We ran r2SCAN+rVV10 on Ga2CuLiSe4 (space group Pc, no. 7) and found that its computed band gap is 1.46 eV. We ran HSEsol on HfZnCu2Te4 (space group P-42m, no. 111) and found that its computed least direct gap is 2.38 eV, its computed band gap with spin-orbit coupling is 2.03 eV, its density is 6.68 g/cm³ and its energy above competing phases is 51 meV/atom. We ran DFT-r2SCAN on V2MnRu4Sn (space group P4/mmm) and found that its formation energy is -0.34 eV per atom. When YLi3I6 (space group C2/m, no. 12) is calculated with HSE06+D3, the computed least direct gap is 3.89 eV, the density is 4.73 g/cm³ and the energy above competing phases is 7 meV/atom. When NaLi5(CO3)3 (space group P1) is calculated with DFT-HSE06, the formation energy is -1.93 eV per atom. We ran DFT-r2SCAN on Lu2YbO4 (space group Cmcm, no. 63) and found that its volume is 13.2 Å³ per atom. We ran r2SCAN+rVV10 on Hf5Nb2Te4 (space group I4mm) and found that its net magnetic moment is 0.00 μB per atom. When Sc2CICl (space group P3m1, no. 156) is calculated with r2SCAN+rVV10, the density is 4.27 g/cm³ and the cohesive energy is 5.25 eV/atom. When Cr5F13 (space group C2/m) is calculated with r2SCAN+U, the volume is 12.6 Å³ per atom. We ran DFT-HSE06 on Pt4Se3Br2 (space group C2/c) and found that its computed band gap is 1.46 eV. We ran r2SCAN+rVV10 on Sn3KAs3 (space group Pnma, no. 62) and found that its density is 5.08 g/cm³, its energy above competing phases is -30 meV/atom and its cohesive energy is 3.25 eV/atom. We ran DFT-r2SCAN on GeSi2O6 (space group I-42m) and found that its density is 2.18 g/cm³ and its cohesive energy is 5.93 eV/atom.